Simulation summary

Rh₂InSn (I4/mmm), (100) surface plane, 8.7 Å thick film
functional: rev-vdW-DF2
electron work function: 4.8 eV

RuPtO4 (P21/c), (010) surface, 9.0 Å film
functional: DFT (PBEsol)
mean density of states in a window of roughly ±0.2 eV centred on E_F: 0.709 states/eV per atom